Calculated properties

[r2SCAN+rVV10] initially bare β-Si3N4(10-10), after adsorbing 4.5 HF per nm², 1.32 nm² cell (remark: a rebuilt layer, which a real surface needn't reach): valence-band maximum (VBM) of the upper half-slab on the absolute vacuum scale = -6.34 eV, vacuum-referenced CBM projected on the upper half of the slab = -1.63 eV
[LAK on r2SCAN geometries] amorphous InGaZnO4 of low density (5.24 g/cm³), Ga atom (bonded to 4 O; 3.97 Å from the defect) at an O vacancy holding two H (charge +2; as one H on metal and a hydroxyl; the missing O was bonded to 2 In and 2 Zn; nearest metals In at 2.0 Å, In at 2.2 Å, Zn at 2.2 Å, Zn at 2.3 Å and Ga at 3.4 Å) (remark: such values missed their lab check; a learned potential made the glass): ⁷¹Ga quadrupole coupling constant (C_Q) = 20.7 MHz
[RPBE//r2SCAN+rVV10] (001)-oriented Si with an otherwise Cl-saturated 2×1 surface reconstruction, reaction GeH3Cl(g) → GeH3* + Cl* (dissociative adsorption) at the two atoms of one dimer (bare Si and bare Si), slab area 2.36 nm² per cell (remark: r2SCAN+rVV10 missed its lab check on barriers): activation energy from the adsorbed state = 0.14 eV, barrier height measured from the separated reactants = -0.03 eV, Ea,rev = 1.80 eV
[r2SCAN] amorphous form of Ga2O3, O atom (bonded to 3 Ga; 3.89 Å from the defect) at an O vacancy (charge +2; the missing O was bonded to 2 Ga; nearest metals Ga at 2.4 Å, Ga at 2.7 Å, Ga at 3.0 Å, Ga at 3.3 Å and Ga at 3.5 Å) (remark: not checked against measurements; a learned potential made the glass; without the cell's charged background, about 0.2 eV higher per unit of positive charge; with the core hole its sign may differ): ΔEB(O 1s, initial state) with respect to the pristine-film O average = 0.29 eV, initial-state chemical shift of the O 1s XPS binding energy from the same atom's defect-free value = 0.23 eV
[RPBE//rev-vdW-DF2] H abstraction from N2H4* to give NH2NH* and H* on Mo(110) bearing 1.7 PhEt per nm², 1.75 nm² cell, PhEt: ethylbenzene (remark: the search may have missed a lower arrangement of the layer; any barrier to entering the layer is left out): ETS − E(gas-phase reactant) = 0.15 eV
[LAK + Boltzmann transport with a constant mean free path] L12 ScPd3 (Pm-3m), r²SCAN geometry (remark: not checked against measurements): transverse orbital magnetoresistance Δρ/ρ at Bλ = 100 T nm (averaged over three axes) = 0.71 %, transverse orbital magnetoresistance Δρ/ρ at Bλ = 1000 T nm (averaged over three axes) = 21 %, relative resistivity change from orbital motion in a longitudinal magnetic field, averaged over three axes at Bℓ = 100 T nm = 0.25 %, relative resistivity change from orbital motion in a longitudinal magnetic field, averaged over three axes at Bℓ = 1000 T nm = 8.5 %
[PBEsol ΔSCF on r2SCAN geometries] cubic boron nitride, O–vacancy defect pair (O_N–Va_B), charge -2, atom: N with 3 B at 1.46 to 1.47 Å, 1.7 Å from the defect (remark: such values missed their lab check): ΔEB(N 1s) relative to the perfect crystal = -3.62 eV
[rev-vdW-DF2] surface reaction NH3_ads → NH2_ads + H_ads on single-crystal Rh(211): length of the breaking N-H bond in the transition state = 1.43 Å, transition-state imaginary-mode wavenumber with immobile slab atoms, sign dropped = 1101 1/cm, Bader charge on the adsorbate in the transition state (net) = -0.04 e, ΔZPE‡ (forward) = -0.16 eV
[r2SCAN-D4//ωB97X-D3(BJ)] the gas-phase dissociative ionization e⁻ + V(NH2)3 → V(NH2)2⁺ + NH2 + 2 e⁻ (remark: not checked against measurements): thermochemical threshold at 0 K = 10.14 eV
[HSE06-D3(BJ)//r2SCAN+rVV10] SiO2(101) (α-cristobalite, 4.9 single silanols/nm²), reaction O-InMe2* + H → O-InMe(CH2)* + H2 (hydrogen abstraction by a radical; following O-H* + InMe3 → O-InMe2* + CH4; the grafted In is bonded to one O and one OH of the surface), slab area 1.63 nm² per cell: calculated thin-slab band gap with surface states for the starting surface = 5.89 eV, energy of the slab's highest occupied state with respect to vacuum prior to reaction = -7.14 eV, pre-reaction slab LUMO (vs. vacuum) = -1.25 eV, calculated thin-slab Eg at the TS including surface states = 3.18 eV, calculated HOMO–LUMO gap of the thin slab after reaction (including surface states, any gaseous by-product removed) = 3.85 eV, highest occupied orbital energy E_HOMO of the reacted slab (vacuum level at zero, any gaseous product desorbed) = -6.38 eV
[PBE0-D3(BJ)/SMD//B3LYP-D4] the aqueous cleavage of the Si-N bond of Si(NHSiH3)3-NH2 (a cluster model of silicon nitride) by water, 3 further explicit waters, in pure water, associative path (remark: this method missed its lab check; ωB97M-V's Si-N barriers are far below those from measured etch rates): maximum Gibbs energy rise from the reactants or any minimum to a later transition state at 25 °C = 80.9 kJ/mol, base-10 logarithm of the per-bond Eyring rate (s⁻¹) in neat water at 25 °C = -1.4
[HSE06 (relaxed in HSE06)] V_O defect in amorphous In-Ga oxide, In/Ga = 3/1, sample #5 (180 atoms), Fermi level at the CBM, relative to ½O2 (remark: a learned potential made the glass; not checked against measurements; corrected for the glass's own relaxation): E_form (q = +2, most stable site) = 0.94 eV
[harmonic transition-state theory on RPBE//rev-vdW-DF2] reaction Ru(EtCp)(dmpd)* → Ru(EtCp)* + dmpd* on Ru(0001) precovered with 1.3 dmpd per nm², 1.59 nm² cell, dmpd: 2,4-dimethylpentadienyl (remark: only an estimate, as no saddle converged; may be too fast, as any rise to the separated fragments isn't counted; the reactant is unbound in this method, so this means little): log10 of the forward rate coefficient in s⁻¹ at 200 °C = -9.4, log10 of the forward rate coefficient in s⁻¹ at 300 °C = -5.8, log10 of the forward rate coefficient in s⁻¹ at 400 °C = -3.2
[transition-state theory on r2SCAN+rVV10] bare Cu(111) surface, reaction HfCp(NMe2)3 → C11H22HfN3* + H* (by C-H scission; HfCp(NMe2)3 = (cyclopentadienyl)tris(dimethylamido)hafnium) at a full inhibitor layer of pyrrole (bound by pyrrole → C4H4N* + ½ H2; 4.0 per nm²), 1.48 nm² surface unit cell, gas-phase pressure of 10 Pa (remark: not checked against measurements; a product has no bond to the surface, and might desorb; an unconfirmed saddle; assumes that the H is carried off; the inhibitors move aside, over an unknown barrier; with estimated vibrations): common logarithm of the net per-site reaction rate in s⁻¹ at 150 °C, competition from other reactions ignored = -2.9, common logarithm of the net per-site reaction rate in s⁻¹ at 250 °C, competition from other reactions ignored = -2.8, common logarithm of the net per-site reaction rate in s⁻¹ at 350 °C, competition from other reactions ignored = -2.8
[ωB97M-V/SMD//B3LYP-D4] SiF3–OSi(OH)3 + H2O (aqueous Si–O cleavage assisted by H3PO4, SiO2 cluster model), 3 additional explicit H₂O, etchant at 1 mol L⁻¹, associative reaction path (remark: this method missed its lab check): G(reactant complex) − G(separated reactants) at 25 °C = 13.6 kJ/mol, G_rel of the 1st intermediate (adduct, T = 25 °C, referenced to separated reactants) = 11.4 kJ/mol, Gibbs energy of the Si–O bond-forming transition state (TS2) at 25 °C measured from the reactants at infinite separation = 37.5 kJ/mol, ΔG of the second intermediate vs. separated reactants (adduct, 25 °C) = 19.4 kJ/mol, G(INT3, adduct) − G(separated reactants) at 25 °C = 30.6 kJ/mol, TS4 Gibbs energy ΔG referenced to the separate reactants at 25 °C (Si–O bond rupture) = 39.8 kJ/mol
[LAK on r2SCAN geometries] amorphous In-Ga-Zn oxide (In:Ga:Zn = 1:1:4), Zn atom (bonded to 4 O and 1 H; to 4 O without the defect; 1.74 Å from the defect) at interstitial H (charge -1; as H on metal; nearest metals Zn at 1.7 Å, Zn at 1.7 Å, In at 2.8 Å, Ga at 3.0 Å and Zn at 3.4 Å) (remark: such values missed their lab check; a learned potential made the glass; usually not the lowest form at this charge; the sign means little, as η is near 1): C_Q(⁶⁷Zn) = 23.6 MHz
[r2SCAN+rVV10] SiOCN (amorphous, 11 at% H, model formula Si40O40N18C10H14), reaction Si-O + H2 → Si-H + H-O of one molecule with one Si-O bond, at one 1.66 Å bond picked for a low product, with the attacked Si bonded to 2 O, 1 N and 1 C, and the leaving O to 2 Si at an angle of 172° to the bond (remark: this method missed its lab check on reaction energies; the glass is a bond-switching model): free energy change of the reaction at 25 °C with every gaseous species at 1 bar = 0.59 eV, free energy change of the reaction at 400 °C with every gaseous species at 1 bar = 1.07 eV, free energy change of the reaction at 900 °C with every gaseous species at 1 bar = 1.72 eV
[r2SCAN+rVV10] wurtzite Ga0.75Sc0.25N with compensating vacancies on 4.17% of the cation sites and compensating vacancies on 4.17% of the N sites, stress-free, one quasi-random Ga34Sc12N46 cell, uniform polarization reversal through the layered hexagonal structure (remark: includes an atom's hop to another site): V/N_cation at the transition state = 22.84 Å3, c/a (TS) = 1.336, calculated bandgap energy (at the transition state) = 0.92 eV
[transition-state theory on optB88-vdW//r2SCAN+rVV10] bare Ta(110) surface, aniline adsorbed, 1.23 nm² surface unit cell, gas-phase pressure of 10 Pa (remark: not checked against measurements): log10 of the equilibrium site occupancy (fraction of sites) by the intact molecule at 250 °C, neglecting reactions = 0.0
[harmonic transition-state theory on r2SCAN+rVV10//rev-vdW-DF2] surface reaction (CH3)3CNH2_ads → CH3C(CH2)(CH3)NH2_ads + H_ads on single-crystal Ir(111) (remark: the same calculation in rev-vdW-DF2 missed its lab check on barriers): log10 of the forward rate coefficient in s⁻¹ at 200 °C = 7.8, log10 of the forward rate coefficient in s⁻¹ at 300 °C = 8.6, log10 of the forward rate coefficient in s⁻¹ at 400 °C = 9.2, base-10 logarithm of the per-site reverse rate constant in s⁻¹ at 300 °C and unit coverages = 5.1, log10 of the reactive sticking probability at 300 °C = 0.0
[HSE06] hexagonal gallium(III) nitride, O interstitial (O_i), most stable geometry for each charge state (remark: not checked against measurements): relaxation volume in charge state 0 = 10.5 Å3, dE_f/dε for biaxial strain in the (001) plane, tension positive, q = 0 = -112 meV/%, rate of change of the formation energy with uniaxial-stress tensile strain along [100], q = 0, lowest value over orientations = -57 meV/%, maximum ∂E_form/∂ε over orientations, uniaxial tension along [100] with lateral relaxation, charge state 0 = -1 meV/%
[r2SCAN+rVV10] β-ZrF4 (-111) facet, reaction Zr* + 4 F* + 4 SiCl4(g) → Zr vacancy + ZrCl4(g) + 4 SiFCl3(g) at a top Zr atom (originally bonded to 6 F), 1.80 nm^2 surface supercell (remark: this method missed its lab check on which materials etch): overall reaction energy per removed atom = 1.36 eV
[r2SCAN] In-Ga-Zn oxide (amorphous, 10:1:1 metal atomic ratio), O atom (neighbours In at 2.04 Å (which has 5 O), In at 2.22 Å (5 O), In at 2.24 Å (6 O); 2.84 Å from the defect) at an O vacancy holding one H (charge -1; as H on metal; the missing O was bonded to 4 In; nearest metals In at 2.2 Å, In at 2.4 Å, In at 2.5 Å, In at 2.6 Å and In at 2.6 Å) (remark: not checked against measurements; a learned potential made the glass; it may ionize in a larger cell; metals trap two of the electrons, and in HSE06 such forms are almost never as stable as charge +1; without the cell's charged background, about 0.2 eV higher per unit of positive charge; with the core hole its sign may differ): ΔEB(O 1s, initial state) with respect to the pristine-film O average = -0.01 eV, initial-state chemical shift of the O 1s XPS binding energy from the same atom's defect-free value = 0.46 eV
[harmonic transition-state theory on rev-vdW-DF2] reaction MoH2(Cp)* → MoH(Cp)* + H* on Si-terminated hexagonal MoSi2(10-11) (remark: this method missed its lab check on barriers): log10 of the forward rate coefficient in s⁻¹ at 200 °C = 10.9, log10 of the forward rate coefficient in s⁻¹ at 300 °C = 11.3, log10 of the forward rate coefficient in s⁻¹ at 400 °C = 11.6, base-10 logarithm of the per-site reverse rate constant in s⁻¹ at 300 °C and unit coverages = 9.6